Simulation summary

Task: estimate the DFT-LDA result for Sr2CuPd3P4 in P-4m2 (-3% biaxial strain in the (001) plane) (remark: doubtful).
Answer: D(E) averaged from about 0.2 eV below to about 0.2 eV above EF 0.320 states/eV per atom

Q: What does EAM (force field) give for Co2CuAl in P4/mmm?
A: The elastic stiffness c44 is 57.21 GPa, the Poisson's ratio (Voigt–Reuss–Hill average) is 0.322, the vL (polycrystal) is 4.434 km/s, the aggregate shear-wave velocity VS is 2.274 km/s and the θD from the mean sound velocity is 326.1 K.